Calculated properties

When gaseous NHCl2 (name: dichloroamine) is calculated with G0W0@ωB97X-D3(BJ)//ωB97X-D3(BJ) (remark: not checked against measurements), the binding energy of occupied level 7 counted down from the HOMO, degenerate levels counted once is 23.5 eV, the binding energy of occupied level 8 counted down from the HOMO, degenerate levels counted once is 26.3 eV and the binding energy of occupied level 9 counted down from the HOMO, degenerate levels counted once is 30.7 eV.
When gaseous MnMe(CO) (name: carbonyl(methyl)manganese) is calculated with G0W0@ωB97X-D3(BJ)//ωB97X-D3(BJ) (remark: not checked against measurements; a structure keeps a stray imaginary mode), the binding energy of occupied level 7 counted down from the HOMO, degenerate levels counted once is 11.7 eV, the binding energy of occupied level 8 counted down from the HOMO, degenerate levels counted once is 13.2 eV, the binding energy of occupied level 9 counted down from the HOMO, degenerate levels counted once is 13.3 eV, the binding energy of occupied level 10 counted down from the HOMO, degenerate levels counted once is 13.3 eV, the binding energy of occupied level 11 counted down from the HOMO, degenerate levels counted once is 14.9 eV and the binding energy of occupied level 12 counted down from the HOMO, degenerate levels counted once is 15.3 eV.
When gaseous Zr(SH)4 (name: tetrakis(sulfanyl)zirconium) is calculated with G0W0@ωB97X-D3(BJ)//ωB97X-D3(BJ) (remark: not checked against measurements), the binding energy of occupied level 7 counted down from the HOMO, degenerate levels counted once is 22.0 eV, the binding energy of occupied level 8 counted down from the HOMO, degenerate levels counted once is 22.3 eV and the binding energy of occupied level 9 counted down from the HOMO, degenerate levels counted once is 37.7 eV.
We ran G0W0@ωB97X-D3(BJ)//ωB97X-D3(BJ) on gaseous Cu(nacnac)(CNMe) (name: (N,N'-dimethyl-2,4-pentanediiminato)(methyl isocyanide)copper) (remark: not checked against measurements) and found that its binding energy of occupied level 7 counted down from the HOMO, degenerate levels counted once is 9.5 eV, its binding energy of occupied level 8 counted down from the HOMO, degenerate levels counted once is 10.0 eV, its binding energy of occupied level 9 counted down from the HOMO, degenerate levels counted once is 10.5 eV, its binding energy of occupied level 10 counted down from the HOMO, degenerate levels counted once is 10.8 eV, its binding energy of occupied level 11 counted down from the HOMO, degenerate levels counted once is 12.1 eV and its binding energy of occupied level 12 counted down from the HOMO, degenerate levels counted once is 12.1 eV.
When gaseous MoEtCl4 (name: tetrachloro(ethyl)molybdenum) is calculated with G0W0@ωB97X-D3(BJ)//ωB97X-D3(BJ) (remark: not checked against measurements), the binding energy of occupied level 7 counted down from the HOMO, degenerate levels counted once is 12.0 eV, the binding energy of occupied level 8 counted down from the HOMO, degenerate levels counted once is 12.2 eV, the binding energy of occupied level 9 counted down from the HOMO, degenerate levels counted once is 12.9 eV, the binding energy of occupied level 10 counted down from the HOMO, degenerate levels counted once is 13.1 eV, the binding energy of occupied level 11 counted down from the HOMO, degenerate levels counted once is 13.4 eV and the binding energy of occupied level 12 counted down from the HOMO, degenerate levels counted once is 13.8 eV.
We ran G0W0@ωB97X-D3(BJ)//ωB97X-D3(BJ) on gaseous CrO2Et2 (name: diethyldioxochromium) (remark: not checked against measurements) and found that its binding energy of occupied level 7 counted down from the HOMO, degenerate levels counted once is 13.1 eV, its binding energy of occupied level 8 counted down from the HOMO, degenerate levels counted once is 13.1 eV, its binding energy of occupied level 9 counted down from the HOMO, degenerate levels counted once is 13.4 eV, its binding energy of occupied level 10 counted down from the HOMO, degenerate levels counted once is 13.7 eV, its binding energy of occupied level 11 counted down from the HOMO, degenerate levels counted once is 13.8 eV and its binding energy of occupied level 12 counted down from the HOMO, degenerate levels counted once is 14.1 eV.
When gaseous Ta(vinyl)F4 (name: tetrafluoro(vinyl)tantalum) is calculated with G0W0@ωB97X-D3(BJ)//ωB97X-D3(BJ) (remark: not checked against measurements), the binding energy of occupied level 7 counted down from the HOMO, degenerate levels counted once is 15.8 eV, the binding energy of occupied level 8 counted down from the HOMO, degenerate levels counted once is 16.2 eV, the binding energy of occupied level 9 counted down from the HOMO, degenerate levels counted once is 16.7 eV, the binding energy of occupied level 10 counted down from the HOMO, degenerate levels counted once is 16.9 eV, the binding energy of occupied level 11 counted down from the HOMO, degenerate levels counted once is 17.1 eV and the binding energy of occupied level 12 counted down from the HOMO, degenerate levels counted once is 17.2 eV.
We ran G0W0@ωB97X-D3(BJ)//ωB97X-D3(BJ) on gaseous C3H8 (name: propane) and found that its binding energy of occupied level 7 counted down from the HOMO, degenerate levels counted once is 19.8 eV.
When gaseous Cu(OH)(iPr-amd) (name: (N,N'-diisopropylacetamidinato)(hydroxo)copper) is calculated with G0W0@ωB97X-D3(BJ)//ωB97X-D3(BJ) (remark: not checked against measurements), the binding energy of occupied level 7 counted down from the HOMO, degenerate levels counted once is 10.7 eV, the binding energy of occupied level 8 counted down from the HOMO, degenerate levels counted once is 10.7 eV, the binding energy of occupied level 9 counted down from the HOMO, degenerate levels counted once is 10.8 eV, the binding energy of occupied level 10 counted down from the HOMO, degenerate levels counted once is 11.1 eV, the binding energy of occupied level 11 counted down from the HOMO, degenerate levels counted once is 11.3 eV and the binding energy of occupied level 12 counted down from the HOMO, degenerate levels counted once is 11.6 eV.
When gaseous SiMe3(O2CH) (name: (formato)trimethylsilane) is calculated with G0W0@ωB97X-D3(BJ)//ωB97X-D3(BJ), the binding energy of occupied level 7 counted down from the HOMO, degenerate levels counted once is 14.1 eV, the binding energy of occupied level 8 counted down from the HOMO, degenerate levels counted once is 14.6 eV, the binding energy of occupied level 9 counted down from the HOMO, degenerate levels counted once is 14.7 eV, the binding energy of occupied level 10 counted down from the HOMO, degenerate levels counted once is 15.3 eV, the binding energy of occupied level 11 counted down from the HOMO, degenerate levels counted once is 15.6 eV and the binding energy of occupied level 12 counted down from the HOMO, degenerate levels counted once is 16.6 eV.
When gaseous TaCl2(OMe) (name: dichloro(methoxo)tantalum) is calculated with G0W0@ωB97X-D3(BJ)//ωB97X-D3(BJ) (remark: not checked against measurements; spin-contaminated), the binding energy of occupied level 7 counted down from the HOMO, degenerate levels counted once is 13.5 eV, the binding energy of occupied level 8 counted down from the HOMO, degenerate levels counted once is 13.8 eV, the binding energy of occupied level 9 counted down from the HOMO, degenerate levels counted once is 16.6 eV, the binding energy of occupied level 10 counted down from the HOMO, degenerate levels counted once is 17.0 eV, the binding energy of occupied level 11 counted down from the HOMO, degenerate levels counted once is 23.2 eV and the binding energy of occupied level 12 counted down from the HOMO, degenerate levels counted once is 24.8 eV.
We ran G0W0@ωB97X-D3(BJ)//ωB97X-D3(BJ) on gaseous TaFCl3 (name: trichlorofluorotantalum) (remark: not checked against measurements) and found that its binding energy of occupied level 7 counted down from the HOMO, degenerate levels counted once is 13.8 eV, its binding energy of occupied level 8 counted down from the HOMO, degenerate levels counted once is 14.5 eV, its binding energy of occupied level 9 counted down from the HOMO, degenerate levels counted once is 16.0 eV, its binding energy of occupied level 10 counted down from the HOMO, degenerate levels counted once is 16.8 eV, its binding energy of occupied level 11 counted down from the HOMO, degenerate levels counted once is 25.2 eV and its binding energy of occupied level 12 counted down from the HOMO, degenerate levels counted once is 36.4 eV.
We ran G0W0@ωB97X-D3(BJ)//ωB97X-D3(BJ) on gaseous CuBr2 (name: copper dibromide) (remark: not checked against measurements) and found that its binding energy of occupied level 7 counted down from the HOMO, degenerate levels counted once is 11.7 eV, its binding energy of occupied level 8 counted down from the HOMO, degenerate levels counted once is 12.0 eV, its binding energy of occupied level 9 counted down from the HOMO, degenerate levels counted once is 12.0 eV, its binding energy of occupied level 10 counted down from the HOMO, degenerate levels counted once is 13.1 eV, its binding energy of occupied level 11 counted down from the HOMO, degenerate levels counted once is 13.5 eV and its binding energy of occupied level 12 counted down from the HOMO, degenerate levels counted once is 13.6 eV.
We ran G0W0@ωB97X-D3(BJ)//ωB97X-D3(BJ) on gaseous Zr(NEtMe)3 (name: tris(ethylmethylamido)zirconium) (remark: not checked against measurements) and found that its binding energy of occupied level 7 counted down from the HOMO, degenerate levels counted once is 13.2 eV, its binding energy of occupied level 8 counted down from the HOMO, degenerate levels counted once is 14.3 eV, its binding energy of occupied level 9 counted down from the HOMO, degenerate levels counted once is 14.8 eV, its binding energy of occupied level 10 counted down from the HOMO, degenerate levels counted once is 15.3 eV, its binding energy of occupied level 11 counted down from the HOMO, degenerate levels counted once is 15.7 eV and its binding energy of occupied level 12 counted down from the HOMO, degenerate levels counted once is 15.9 eV.
We ran G0W0@ωB97X-D3(BJ)//ωB97X-D3(BJ) on gaseous P(SH) (name: (sulfanyl)phosphorus) (remark: not checked against measurements; a ground state's spin is unsure) and found that its binding energy of occupied level 7 counted down from the HOMO, degenerate levels counted once is 14.2 eV, its binding energy of occupied level 8 counted down from the HOMO, degenerate levels counted once is 14.8 eV, its binding energy of occupied level 9 counted down from the HOMO, degenerate levels counted once is 17.3 eV, its binding energy of occupied level 10 counted down from the HOMO, degenerate levels counted once is 18.7 eV and its binding energy of occupied level 11 counted down from the HOMO, degenerate levels counted once is 23.8 eV.
When gaseous B(allyl)Me2 (name: (allyl)dimethylborane) is calculated with G0W0@ωB97X-D3(BJ)//ωB97X-D3(BJ), the binding energy of occupied level 7 counted down from the HOMO, degenerate levels counted once is 14.3 eV, the binding energy of occupied level 8 counted down from the HOMO, degenerate levels counted once is 14.7 eV, the binding energy of occupied level 9 counted down from the HOMO, degenerate levels counted once is 14.8 eV, the binding energy of occupied level 10 counted down from the HOMO, degenerate levels counted once is 15.2 eV, the binding energy of occupied level 11 counted down from the HOMO, degenerate levels counted once is 16.0 eV and the binding energy of occupied level 12 counted down from the HOMO, degenerate levels counted once is 18.5 eV.
When gaseous BCl3(thf) (name: trichloro(tetrahydrofuran)boron) is calculated with G0W0@ωB97X-D3(BJ)//ωB97X-D3(BJ), the binding energy of occupied level 7 counted down from the HOMO, degenerate levels counted once is 13.3 eV, the binding energy of occupied level 8 counted down from the HOMO, degenerate levels counted once is 13.6 eV, the binding energy of occupied level 9 counted down from the HOMO, degenerate levels counted once is 14.0 eV, the binding energy of occupied level 10 counted down from the HOMO, degenerate levels counted once is 14.9 eV, the binding energy of occupied level 11 counted down from the HOMO, degenerate levels counted once is 15.7 eV and the binding energy of occupied level 12 counted down from the HOMO, degenerate levels counted once is 16.3 eV.
We ran G0W0@ωB97X-D3(BJ)//ωB97X-D3(BJ) on gaseous GeClI (name: chloroiodogermylene) (remark: not checked against measurements) and found that its binding energy of occupied level 7 counted down from the HOMO, degenerate levels counted once is 21.3 eV and its binding energy of occupied level 8 counted down from the HOMO, degenerate levels counted once is 25.1 eV.
When gaseous CoH(iPr-amd) (name: (N,N'-diisopropylacetamidinato)hydridocobalt) is calculated with G0W0@ωB97X-D3(BJ)//ωB97X-D3(BJ) (remark: not checked against measurements), the binding energy of occupied level 7 counted down from the HOMO, degenerate levels counted once is 10.7 eV, the binding energy of occupied level 8 counted down from the HOMO, degenerate levels counted once is 10.8 eV, the binding energy of occupied level 9 counted down from the HOMO, degenerate levels counted once is 10.9 eV, the binding energy of occupied level 10 counted down from the HOMO, degenerate levels counted once is 11.1 eV, the binding energy of occupied level 11 counted down from the HOMO, degenerate levels counted once is 11.5 eV and the binding energy of occupied level 12 counted down from the HOMO, degenerate levels counted once is 12.0 eV.
When gaseous PMe2 (name: dimethylphosphorus) is calculated with G0W0@ωB97X-D3(BJ)//ωB97X-D3(BJ) (remark: not checked against measurements), the binding energy of occupied level 7 counted down from the HOMO, degenerate levels counted once is 15.0 eV, the binding energy of occupied level 8 counted down from the HOMO, degenerate levels counted once is 15.2 eV, the binding energy of occupied level 9 counted down from the HOMO, degenerate levels counted once is 17.2 eV, the binding energy of occupied level 10 counted down from the HOMO, degenerate levels counted once is 17.8 eV, the binding energy of occupied level 11 counted down from the HOMO, degenerate levels counted once is 22.6 eV and the binding energy of occupied level 12 counted down from the HOMO, degenerate levels counted once is 23.8 eV.
When gaseous Hf(OEt)4 (name: tetraethoxohafnium) is calculated with G0W0@ωB97X-D3(BJ)//ωB97X-D3(BJ) (remark: not checked against measurements), the binding energy of occupied level 7 counted down from the HOMO, degenerate levels counted once is 14.2 eV, the binding energy of occupied level 8 counted down from the HOMO, degenerate levels counted once is 15.5 eV, the binding energy of occupied level 9 counted down from the HOMO, degenerate levels counted once is 15.9 eV, the binding energy of occupied level 10 counted down from the HOMO, degenerate levels counted once is 15.9 eV, the binding energy of occupied level 11 counted down from the HOMO, degenerate levels counted once is 20.1 eV and the binding energy of occupied level 12 counted down from the HOMO, degenerate levels counted once is 23.7 eV.
We ran G0W0@ωB97X-D3(BJ)//ωB97X-D3(BJ) on gaseous RuCpH(CO)2 (name: dicarbonyl(cyclopentadienyl)hydridoruthenium) (remark: not checked against measurements) and found that its binding energy of occupied level 7 counted down from the HOMO, degenerate levels counted once is 13.7 eV, its binding energy of occupied level 8 counted down from the HOMO, degenerate levels counted once is 14.2 eV, its binding energy of occupied level 9 counted down from the HOMO, degenerate levels counted once is 14.6 eV, its binding energy of occupied level 10 counted down from the HOMO, degenerate levels counted once is 15.2 eV, its binding energy of occupied level 11 counted down from the HOMO, degenerate levels counted once is 15.5 eV and its binding energy of occupied level 12 counted down from the HOMO, degenerate levels counted once is 15.5 eV.
When gaseous ScMe2(OH) (name: hydroxodimethylscandium) is calculated with G0W0@ωB97X-D3(BJ)//ωB97X-D3(BJ) (remark: not checked against measurements), the binding energy of occupied level 7 counted down from the HOMO, degenerate levels counted once is 29.8 eV and the binding energy of occupied level 8 counted down from the HOMO, degenerate levels counted once is 39.0 eV.
When gaseous Y(NH2)3 (name: triamidoyttrium) is calculated with G0W0@ωB97X-D3(BJ)//ωB97X-D3(BJ) (remark: not checked against measurements), the binding energy of occupied level 7 counted down from the HOMO, degenerate levels counted once is 31.6 eV.